DFT results

## wurtzite zinc oxide, N_O–Cu_Zn center, charge 0, spin 1, about C1 symmetry, nucleus: Zn with 3 O at 1.96 Å and 1 N at 2.06 Å, 3.16 Å from the atom with the most spin
PBEsol on HSE06 geometries results
remark: the isotropic part lacks core polarization
isotropic hyperfine coupling constant of ⁶⁷Zn: 5.74 MHz
b(⁶⁷Zn) (hyperfine convention A∥ = a + 2b): 3.46 MHz